Computed values

compound; symmetry; functional; result
Ba3Sn2Te6; R-3c; DFT-HSE06; "calculated least direct gap 1.77 eV; calculated band gap with spin-orbit coupling 1.43 eV; density 4.99 g/cm³; energy above competing phases 62 meV/atom"
ordered CsSbTe0.5S1.5; P-1; DFT-HSE06; "calculated least direct gap 1.82 eV; calculated band gap with spin-orbit coupling 1.72 eV"